Calculated properties

At the ωB97M-V/SMD//B3LYP-D4 level, the intermediate in the aqueous cleavage of the Si-O bond of Si(OSiH3)2(SiH3)-OSiH3 (a cluster model of silicon's native oxide) by H3PO4 (3 further explicit waters, etchant at 1 mol/L, associative path; at this point: adduct) shows a Si–O(leaving group) Wiberg bond index of 0.66, an IAO atomic charge at the Si centre of 1.47 e and an IAO charge q(O) of the leaving atom of -0.98 e.
According to ωB97M-V/SMD//B3LYP-D4, the second transition state in the aqueous cleavage of the Si-O bond of SiF-O at a corner of the cage Si4O6, whose other corners bear H (a cluster model of SiO2) by water (helped by H3PO4) (3 further explicit waters, etchant at 1 mol/L, associative path; at this point: 2 H transfers) has a Si–O(leaving group) Wiberg bond index of 0.60, an IAO atomic charge at the Si centre of 1.92 e and an IAO charge q(O) of the leaving atom of -1.00 e.
At the ωB97M-V/SMD//B3LYP-D4 level, the fourth first-order saddle point for rupture of the Si-O bond of the SiF3-OSi(OH)3 cluster (a model of SiO2) by H3PO4 in aqueous solution (6 further explicit waters, etchant at 1 mol/L, associative path; at this point: Si-O breaks and H transfer) shows a Si–O(leaving group) Wiberg bond index of 0.07, an IAO atomic charge at the Si centre of 2.00 e and an IAO charge q(O) of the leaving atom of -0.91 e.
According to ωB97M-V/SMD//B3LYP-D4, the first transition state in the aqueous cleavage of the Si-O bond of SiF-O at a corner of the cube Si8O12, whose other corners bear H (a cluster model of SiO2) by F⁻ (3 further explicit waters, etchant at 1 mol/L, associative path; at this point: Si-F forms) has a Si–O(leaving group) Wiberg bond index of 0.71, an IAO atomic charge at the Si centre of 1.98 e, an IAO charge q(O) of the leaving atom of -1.00 e and a Wiberg bond index (WBI) for the incipient Si–F bond of 0.18.
According to ωB97M-V/SMD//B3LYP-D4, the first transition state in the aqueous cleavage of the Si-O bond of Si(OH)2-O in the ring Si(OH)2O(SiH2O)3 (a cluster model of SiO2) by HF (3 further explicit waters, etchant at 1 mol/L, associative path; at this point: Si-F forms and 3 H transfers) has a Si–O(leaving group) Wiberg bond index of 0.67, an IAO atomic charge at the Si centre of 1.90 e, an IAO charge q(O) of the leaving atom of -1.02 e and a Wiberg bond index (WBI) for the incipient Si–F bond of 0.33.
According to ωB97M-V/SMD//B3LYP-D4, TS2 (Si–O bond cleavage, SiO2 model cluster Si(OH)3-OSi(OH)2F, aqueous HF + H3O⁺ etchant) (3 further explicit waters, etchant at 1 mol/L, its parts already together, associative path; at this point: H transfer) has a Si–O(leaving group) Wiberg bond index of 0.41, an IAO atomic charge at the Si centre of 1.95 e and an IAO charge q(O) of the leaving atom of -0.91 e.
At the ωB97M-V/SMD//B3LYP-D4 level, the intermediate in the aqueous cleavage of the Si-O bond of Si(OSiH3)2(CH3)-OSiH3 (a cluster model of a low-k organosilicate) by H3PO4 (3 further explicit waters, etchant at 1 mol/L, associative path; at this point: adduct) shows a Si–O(leaving group) Wiberg bond index of 0.54.
According to ωB97M-V/SMD//B3LYP-D4, the first activated complex formed as H3PO4 splits the silicon–oxygen bond of SiF3-OSiH3 (a cluster mimicking SiO2) in aqueous solution (1 further explicit water, etchant at 1 mol/L, associative path; at this point: Si-O forms) has a Si–O(leaving group) Wiberg bond index of 0.77, an IAO atomic charge at the Si centre of 2.07 e, an IAO charge q(O) of the leaving atom of -1.02 e and a Wiberg bond index (WBI) for the incipient Si–O bond of 0.22.
At the ωB97M-V/SMD//B3LYP-D4 level, the second intermediate in the aqueous cleavage of the Si-O bond of Si(OH)2-O in the ring Si(OH)2O(SiH2O)4 (a cluster model of SiO2) by HF2⁻ with NH4⁺ (3 further explicit waters, etchant at 1 mol/L, its parts already together, associative path; at this point: adduct) shows a Si–O(leaving group) Wiberg bond index of 0.38, an IAO atomic charge at the Si centre of 1.91 e, an IAO charge q(O) of the leaving atom of -0.89 e and a Wiberg bond index of the newly formed Si–F bond of 0.52.
According to ωB97M-V/SMD//B3LYP-D4, the intermediate in the aqueous cleavage of the Si-O bond of Si(OH)3-OB(OH)2 (a cluster model of borosilicate glass) by OH⁻ with N(CH3)4⁺ (3 further explicit waters, etchant at 1 mol/L, its parts already together, associative path; at this point: adduct) has a Si–O(leaving group) Wiberg bond index of 0.51, an IAO atomic charge at the Si centre of 1.87 e and an IAO charge q(O) of the leaving atom of -0.89 e.
According to ωB97M-V/SMD//B3LYP-D4, the first transition state in the aqueous cleavage of the Si-O bond of Si(OH)3-OH by water (4 further explicit waters, in pure water, associative path; at this point: Si-O forms and H transfer) has a Si–O(leaving group) Wiberg bond index of 0.66, an IAO atomic charge at the Si centre of 1.87 e, an IAO charge q(O) of the leaving atom of -0.89 e and a Wiberg bond index (WBI) for the incipient Si–O bond of 0.44.
According to ωB97M-V/SMD//B3LYP-D4, the second transition state in Si-O bond breaking of Si(OH)2F-OSi(OH)3 (a SiO2 cluster) by H3O⁺-driven acid hydrolysis in water (no further explicit waters, etchant at 1 mol/L, associative path; at this point: Si-O breaks and H transfer) has a Si–O(leaving group) Wiberg bond index of 0.19, an IAO atomic charge at the Si centre of 2.01 e and an IAO charge q(O) of the leaving atom of -0.86 e.
At the ωB97M-V/SMD//B3LYP-D4 level, the 3rd TS of Si-O scission in SiO2 wet etching (etchant HF, water solvent, cluster model Si(OH)3-OSi(OH)2F) (3 further explicit waters, etchant at 1 mol/L, associative path; at this point: Si-O breaks) shows a Si–O(leaving group) Wiberg bond index of 0.21, an IAO atomic charge at the Si centre of 1.96 e and an IAO charge q(O) of the leaving atom of -0.89 e.
At the ωB97M-V/SMD//B3LYP-D4 level, the first intermediate in the aqueous cleavage of the Si-O bond of SiF3-OSiH3 (a cluster model of SiO2) by HF2⁻ (1 further explicit water, etchant at 1 mol/L, associative path; at this point: adduct) shows a Si–O(leaving group) Wiberg bond index of 0.66, an IAO atomic charge at the Si centre of 2.05 e and an IAO charge q(O) of the leaving atom of -1.01 e.
At the ωB97M-V/SMD//B3LYP-D4 level, the transition state in the aqueous cleavage of the Si-O bond of Si(C(CH3)3)(CH3)2-OSiH3 (a cluster model of a silylated oxide or low-k film) by HF2⁻ (3 further explicit waters, etchant at 1 mol/L, direct path with no adduct; at this point: Si-F forms, Si-O breaks and H transfer) shows a Si–O(leaving group) Wiberg bond index of 0.52, an IAO atomic charge at the Si centre of 1.49 e, an IAO charge q(O) of the leaving atom of -0.95 e and a Wiberg bond index (WBI) for the incipient Si–F bond of 0.18.
According to ωB97M-V/SMD//B3LYP-D4, the second intermediate in the aqueous cleavage of the Si-O bond of Si(OH)3-OH by water (helped by HF) (3 further explicit waters, etchant at 1 mol/L, associative path; at this point: adduct) has a Si–O(leaving group) Wiberg bond index of 0.52, an IAO atomic charge at the Si centre of 1.88 e and an IAO charge q(O) of the leaving atom of -0.84 e.
According to ωB97M-V/SMD//B3LYP-D4, the first transition state in the aqueous cleavage of the Si-O bond of SiH(SiH3)2-OH (a cluster model of silicon) by OH⁻ (3 further explicit waters, etchant at 1 mol/L, associative path; at this point: Si-O forms) has a Si–O(leaving group) Wiberg bond index of 0.73, an IAO atomic charge at the Si centre of 0.70 e, an IAO charge q(O) of the leaving atom of -0.91 e and a Wiberg bond index (WBI) for the incipient Si–O bond of 0.07.
According to ωB97M-V/SMD//B3LYP-D4, the first transition structure for hydrolytic scission of the Si-O bond of Si(OSiH3)(OH)2-OH, a molecular model of SiO2, in water (3 further explicit waters, in pure water, associative path; at this point: Si-O forms) has a Si–O(leaving group) Wiberg bond index of 0.71, an IAO atomic charge at the Si centre of 1.90 e, an IAO charge q(O) of the leaving atom of -0.88 e and a Wiberg bond index (WBI) for the incipient Si–O bond of 0.23.
According to ωB97M-V/SMD//B3LYP-D4, the second intermediate in the aqueous cleavage of the Si-O bond of Si(OSiH3)3-OH (a cluster model of SiO2) by water (helped by NH3) (3 further explicit waters, etchant at 1 mol/L, associative path; at this point: adduct) has a Si–O(leaving group) Wiberg bond index of 0.66, an IAO atomic charge at the Si centre of 1.85 e and an IAO charge q(O) of the leaving atom of -0.87 e.
According to ωB97M-V/SMD//B3LYP-D4, the transition state in the aqueous cleavage of the Si-O bond of Si(CH=CH2)(CH3)2-OSiH3 (a cluster model of a silylated oxide or low-k film) by HF with H3O⁺ (3 further explicit waters, etchant at 1 mol/L, its parts already together, direct path with no adduct; at this point: Si-F forms, Si-O breaks and 3 H transfers) has a Si–O(leaving group) Wiberg bond index of 0.44, an IAO atomic charge at the Si centre of 1.50 e, an IAO charge q(O) of the leaving atom of -0.85 e and a Wiberg bond index (WBI) for the incipient Si–F bond of 0.20.
According to ωB97M-V/SMD//B3LYP-D4, the third transition state for cleavage of the Si–O bond in the SiO2 cluster model Si(OH)2F-OSiH3 by HF2⁻ in aqueous solution (6 further explicit waters, etchant at 1 mol/L, associative path; at this point: Si-O breaks) has a Si–O(leaving group) Wiberg bond index of 0.23, an IAO atomic charge at the Si centre of 1.98 e and an IAO charge q(O) of the leaving atom of -0.88 e.
At the ωB97M-V/SMD//B3LYP-D4 level, the third intermediate in the aqueous cleavage of the Si-O bond of Si(OH)2F-OSi(OH)3 (a cluster model of SiO2) by acid hydrolysis with H3O⁺ (1 further explicit water, etchant at 1 mol/L, associative path; at this point: adduct) shows a Si–O(leaving group) Wiberg bond index of 0.31, an IAO atomic charge at the Si centre of 1.96 e and an IAO charge q(O) of the leaving atom of -0.83 e.
At the ωB97M-V/SMD//B3LYP-D4 level, the second transition state in the aqueous cleavage of the Si-O bond of Si(CH3)(OH)2-OSi(OH)3 (a cluster model of a low-k organosilicate) by HF2⁻ with NH4⁺ (3 further explicit waters, etchant at 1 mol/L, its parts already together, associative path; at this point: H transfer) shows a Si–O(leaving group) Wiberg bond index of 0.55, an IAO atomic charge at the Si centre of 1.83 e and an IAO charge q(O) of the leaving atom of -1.05 e.
At the ωB97M-V/SMD//B3LYP-D4 level, the intermediate in the aqueous cleavage of the Si-O bond of Si(CH3)2(OH)-OSi(OH)3 (a cluster model of a low-k organosilicate) by F⁻ with NH4⁺ (3 further explicit waters, etchant at 1 mol/L, its parts already together, associative path; at this point: adduct) shows a Si–O(leaving group) Wiberg bond index of 0.46, an IAO atomic charge at the Si centre of 1.71 e, an IAO charge q(O) of the leaving atom of -1.03 e and a Wiberg bond index of the newly formed Si–F bond of 0.43.
At the ωB97M-V/SMD//B3LYP-D4 level, the third intermediate (INT3) in the aqueous hydrolysis of the Si-O bond of Si(OSiH3)2(OH)-OH, a cluster model of SiO2 (3 further explicit waters, in pure water, associative path; at this point: adduct) shows a Si–O(leaving group) Wiberg bond index of 0.37, an IAO atomic charge at the Si centre of 1.87 e and an IAO charge q(O) of the leaving atom of -0.72 e.
According to ωB97M-V/SMD//B3LYP-D4, the 3rd TS of Si-O scission in SiO2 wet etching (etchant HF, water solvent, cluster model Si(OH)F2-OSiH3) (1 further explicit water, etchant at 1 mol/L, associative path; at this point: 2 H transfers) has a Si–O(leaving group) Wiberg bond index of 0.58, an IAO atomic charge at the Si centre of 2.02 e and an IAO charge q(O) of the leaving atom of -1.03 e.
According to ωB97M-V/SMD//B3LYP-D4, the intermediate in the aqueous cleavage of the Si-O bond of Si(OH)3-OH by acid hydrolysis with H3O⁺ (no further explicit waters, etchant at 1 mol/L, associative path; at this point: adduct) has a Si–O(leaving group) Wiberg bond index of 0.38, an IAO atomic charge at the Si centre of 1.93 e and an IAO charge q(O) of the leaving atom of -0.67 e.
At the ωB97M-V/SMD//B3LYP-D4 level, the second reaction intermediate for hydrolysing the Si–O bond of Si(OSiH3)F2–OSiH3 (a cluster representing SiO2) under acid conditions with H3O⁺ in water (2 further explicit waters, etchant at 1 mol/L, associative path; at this point: adduct) shows a Si–O(leaving group) Wiberg bond index of 0.72, an IAO atomic charge at the Si centre of 2.01 e and an IAO charge q(O) of the leaving atom of -1.02 e.
At the ωB97M-V/SMD//B3LYP-D4 level, the first transition state in the aqueous cleavage of the Si-O bond of Si(OH)2F-OSi(OH)3 (a cluster model of SiO2) by water (2 further explicit waters, in pure water, associative path; at this point: Si-O forms) shows a Si–O(leaving group) Wiberg bond index of 0.70, an IAO atomic charge at the Si centre of 1.96 e, an IAO charge q(O) of the leaving atom of -1.03 e and a Wiberg bond index (WBI) for the incipient Si–O bond of 0.22.
At the ωB97M-V/SMD//B3LYP-D4 level, the first intermediate in the aqueous cleavage of the Si-O bond of SiF3-OZr(OH)3 (a cluster model of a silicate of Zr) by HF with H3O⁺ (3 further explicit waters, etchant at 1 mol/L, its parts already together, associative path; at this point: adduct) shows a Si–O(leaving group) Wiberg bond index of 0.73, an IAO atomic charge at the Si centre of 2.03 e and an IAO charge q(O) of the leaving atom of -0.90 e.
According to ωB97M-V/SMD//B3LYP-D4, the second transition state in the aqueous cleavage of the Si-O bond of Si(CH=CH2)(CH3)2-OSiH3 (a cluster model of a silylated oxide or low-k film) by HF (3 further explicit waters, etchant at 1 mol/L, associative path; at this point: Si-O breaks and 2 H transfers) has a Si–O(leaving group) Wiberg bond index of 0.44, an IAO atomic charge at the Si centre of 1.51 e and an IAO charge q(O) of the leaving atom of -1.00 e.
According to ωB97M-V/SMD//B3LYP-D4, the third intermediate in the aqueous cleavage of the Si-O bond of Si(NH2)3-OSiH3 (a cluster model of silicon oxynitride) by H2PO4⁻ (3 further explicit waters, etchant at 1 mol/L, associative path; at this point: adduct) has a Si–O(leaving group) Wiberg bond index of 0.73, an IAO atomic charge at the Si centre of 1.83 e and an IAO charge q(O) of the leaving atom of -1.01 e.